Computed values

According to DFT (PBEsol), α-sodium cobalt oxide (+3% uniaxial strain along [1-100]) has a volume of 9 Å³ per atom.